Computed values

At the r2SCAN+rVV10 level, MoAu5P4 in No. 123 shows a net magnetic moment of 0.00 μB/atom. At the r2SCAN+rVV10 level, CuSc2Te2F4 in No. 25 shows a net magnetic moment of 0.00 μB/atom. According to DFT (r2SCAN), Li2CoN in No. 71 has a density of 3.11 g/cm³, an energy above competing phases of 19 meV/atom and a cohesive energy of 3.53 eV/atom. According to r2SCAN+rVV10, WFeBi2 in No. 129 (remark: the magnetic order is undecided) has a largest atomic moment of 2.98 μB, a magnetisation of 0.34 T, a size of the spin polarisation at Fermi level of 18 % and a lead of parallel spins over the best other order of 0.0 meV per magnetic atom. According to DFT (r2SCAN), VMoN2 in No. 194 (non-spin-polarized) has a bulk modulus of 366 GPa. According to r2SCAN+DMFT at 600 K with a fixed double counting, paramagnetic, Co6Pd3Se8 in No. 166 (double counting: fixed, bands: r2scan, kelvin: 600) has a paramagnet's gap by DMFT of 0.0 eV, a paramagnet's largest lasting local moment along one axis by DMFT of 0.35 μB and a largest instantaneous local moment along one axis by DMFT of 1.56 μB. At the DFT (r2SCAN) level, Ca3WInAs5 in No. 8 shows a density of 5.28 g/cm³, an energy above competing phases of 117 meV/atom, a cohesive energy of 3.86 eV/atom and a states at Fermi level of 0.16 per eV per atom. At the DFT (r2SCAN) level, CaMnHf2Se6 in No. 166 shows a density of 6.21 g/cm³, an energy above competing phases of 313 meV/atom, a cohesive energy of 4.59 eV/atom and a states at Fermi level of 0.38 per eV per atom. According to HSE06 fit to orders, Li8Mn3Ge4O15 in No. 8 (transition: Néel) has a Curie-Weiss temperature by the fit to orders in HSE06 of -1011 K. According to DFT (r2SCAN), BaIn2RuO6 in No. 194 has a formation energy of -1.60 eV/atom. According to r2SCAN+DMFT at 600 K with a fixed double counting, paramagnetic, Y3VAl12C12 in No. 164 (double counting: fixed, bands: r2scan, kelvin: 600) has a paramagnet's gap by DMFT of 0.0 eV, a paramagnet's largest lasting local moment along one axis by DMFT of 0.82 μB and a largest instantaneous local moment along one axis by DMFT of 2.03 μB. At the r2SCAN+rVV10 level, K3Ni2SbO6 in No. 12 shows a shear modulus of 65 GPa and a Young's modulus of 165 GPa. At the r2SCAN+rVV10 level, LiAg3Hg2Ge2Te8 in P-4 shows a density of 6.28 g/cm³, an energy above competing phases of 15 meV/atom and a cohesive energy of 2.73 eV/atom. At the r2SCAN+rVV10 level, the (101) surface of Au4BeCd3 in I4/mmm (remark: perhaps lowered by a distortion) shows a surface energy of 0.77 J/m2. According to DFT (r2SCAN), Ag3Sn6As in No. 143 has a density of 6.65 g/cm³, an energy above competing phases of 63 meV/atom, a cohesive energy of 3.06 eV/atom and a states at Fermi level of 0.23 per eV per atom. At the r2SCAN+U+rVV10 level, AuCrO2 in R-3m shows a formation energy of -1.57 eV/atom. At the DFT (r2SCAN) level, CaBi2SiO6 in No. 36 shows a density of 6.71 g/cm³, an energy above competing phases of 14 meV/atom and a cohesive energy of 5.11 eV/atom. According to r2SCAN+U, NiHf2O6 in No. 14 has a formation energy of -2.73 eV/atom. At the r2SCAN+D4 level, zinc monoantimonide in No. 166 shows a formation energy of 0.02 eV/atom. Experiment gives ZnSb (Pbca) a formation enthalpy of -14.6 kJ/mol. At the DFT (r2SCAN) level, SrWBS5 in No. 1 shows a calculated band gap of 0.99 eV. At the DFT (r2SCAN) level, MnCoRu6 in Pmm2 shows a gain of a spin spiral over the lowest collinear order of 0.0 meV per magnetic atom, a twist of the spin spiral of 0 ° per nm and an angle from collinear of the spiral's nearest spins that turn of 0.00 °. At the DFT (PBEsol) level, the (110) surface of LaMoN3 in C2/c shows an ionization energy of 4.88 eV. At the DFT (r2SCAN) level, In2NbO5 in No. 7 shows a formation energy of -2.23 eV/atom. According to DFT (r2SCAN), ZnTaN2 in Pmmn has a density of 7.76 g/cm³, an energy above competing phases of 230 meV/atom, a cohesive energy of 5.42 eV/atom and a states at Fermi level of 0.23 per eV per atom.